With r2SCAN, we obtain for CeRuPN in P4/nmm (face: (0 0 1)) a surface energy of the most stable (001) termination of 1.08 J m⁻².
With HSE06, we obtain for Be<sub>8</sub>Al<sub>8</sub>RuSi<sub>7</sub>N<sub>24</sub> in P1 a theoretical bandgap of 2.87 eV.
With r²SCAN+rVV10, we obtain for HfRhCu<sub>2</sub> in I4/mmm a total magnetic moment per atom of 0.00 μB per atom.
Calculations on SrMg<sub>4</sub>Pd in Cmcm with r2SCAN yield a calculated density of 3.22 g/cc, an E<sub>hull</sub> (compound itself excluded from the hull) of 38 meV atom⁻¹, a cohesive energy of the solid of 2.41 eV atom⁻¹ and an electronic density of states at the Fermi level N(E<sub>F</sub>) of 0.56 per eV per atom.
With rev-vdW-DF2, we obtain for Pt11TiS24 in R-3 a volume of 18.6 Å3/atom.
With r²SCAN+rVV10, we obtain for the (001) surface of MgRuGe in Pnma a work function of 4.05 eV.
With r2SCAN, we obtain for chalcopyrite magnesium silicon arsenide in I-42d a total magnetic moment per atom of 0.00 μB per atom.
Calculations on the (001) surface of Ca5Pd2Sb in I4/mcm with r2SCAN (remark: on the Sb side of (001), S next to Ca, H to Ca and Sb) yield a H<sub>2</sub>S dissociation barrier relative to the adsorbed molecule at the r2SCAN level of 0.16 eV and a H<sub>2</sub>S dissociation TS energy (r2SCAN) of -0.542 eV.
With r2SCAN, we obtain for double perovskite tricalcium tungstate a modulus of elasticity in shear of 70 GPa and a Young modulus of 177 GPa.
Calculations on Al<sub>2</sub>VO<sub>5</sub> in C2/c with r2SCAN yield a total magnetic moment per atom of 0.00 μB per atom.
Calculations on the (10-11) surface of CdTi4N3 in P63/mmc with r2SCAN yield a surface energy σ of 1.89 J m⁻².
With r2SCAN, we obtain for Ge2AsS2 in C2/m a calculated density of 3.79 g/cc, an E<sub>hull</sub> (compound itself excluded from the hull) of 204 meV atom⁻¹, a cohesive energy of the solid of 3.38 eV atom⁻¹ and an electronic density of states at the Fermi level N(E<sub>F</sub>) of 0.17 per eV per atom.
Calculations on Ag in an interstitial position (Ag<sub>i</sub>) in Ba<sub>3</sub>Sc<sub>4</sub>O<sub>9</sub> in R-3m with the study of a defect (r²SCAN, against HSE06's band edges) yield a defect formation energy at mid-gap under the most favorable growth conditions of 4.60 eV.
Calculations on NdTm<sub>3</sub>S<sub>6</sub> in P2<sub>1</sub>/m with r2SCAN yield a volume of 22.9 Å3/atom.
Calculations on TlSn<sub>2</sub>Br<sub>5</sub> in I4/mcm with HSE06 yield a theoretical E<sub>g</sub>^dir of 3.20 eV.
Calculations on Hf<sub>4</sub>Zn<sub>2</sub>N in Fd-3m with r²SCAN+rVV10 yield a total magnetic moment per atom of 0.00 μB per atom.
Calculations on the (111) surface of LiLaBi2 in P4/nmm with r²SCAN+rVV10 yield a surface energy σ of 0.87 J m⁻².
With r2SCAN, we obtain for rhombohedral Co4NaO8 in R-3m, #166 a theoretical bandgap of 0.24 eV.
With HSEsol, we obtain for Mg<sub>15</sub>Cd<sub>8</sub>ZnTe<sub>8</sub>Se<sub>16</sub> in P1 a theoretical E<sub>g</sub> (with SOC) of 2.49 eV, a calculated density of 4.41 g/cc and an E<sub>hull</sub> (compound itself excluded from the hull) of 60 meV atom⁻¹.
Calculations on barium metasilicate (BaSiO<sub>3</sub>) in R-3m with r²SCAN (on a learned potential's structures, which DFT didn't relax again where its forces were small, with any size correction from that potential's own relaxations) yield an interstitial Cu migration barrier along the lowest-energy path of 1.64 eV.
With LDA, we obtain for Ti<sub>3</sub>SiN in Cmcm a modulus of elasticity in shear of 123 GPa and a Young modulus of 306 GPa.
With optB86b-vdW, we obtain for Zr2TaTe6 in C2/m a calculated density of 7.28 g/cc, an E<sub>hull</sub> (compound itself excluded from the hull) of 26 meV atom⁻¹ and an electronic density of states at the Fermi level N(E<sub>F</sub>) of 0.45 per eV per atom.
Calculations on Co5Si in Pmmn with r2SCAN yield a modulus of elasticity in shear of 71 GPa and a Young modulus of 189 GPa.
Calculations on Bi3ScS6 in R-3 with HSE06+D3 yield a theoretical bandgap of 2.32 eV.